MgAl2SiO6 (space group P-6m2), under 3 GPa pressure / DFT-PBE / atomic volume: 9.6 Å^3/atom